## La2CuScS5 in Cmc21, no spin
r2SCAN+rVV10 results
formation energy: -2.10 eV/atom

## aeschynite-type DyCrWO6
r2SCAN+U results
formation energy: -2.85 eV/atom